Simulation summary

r2SCAN meta-GGA run on La3CuO6 (P2/m, #10), T = 300 K finished: frequency below which heat is carried in 100 nm grains (50%) = 83 cm-1, frequency below which heat is carried in 100 nm grains (90%) = 330 cm-1
r2SCAN meta-GGA run on LaCuHf2N4 (Cmcm, #63), T = 300 K finished: frequency below which heat is carried in 100 nm grains (50%) = 100 cm-1, frequency below which heat is carried in 100 nm grains (90%) = 253 cm-1
r2SCAN+rVV10 run on In3PS3 (Pmn21, #31), T = 300 K finished: frequency below which heat is carried in 100 nm grains (50%) = 50 cm-1, frequency below which heat is carried in 100 nm grains (90%) = 99 cm-1
r2SCAN+U run on FeSO4 (Pnma, #62), T = 600 K finished: frequency below which heat is carried in 100 nm grains (50%) = 74 cm-1, frequency below which heat is carried in 100 nm grains (90%) = 253 cm-1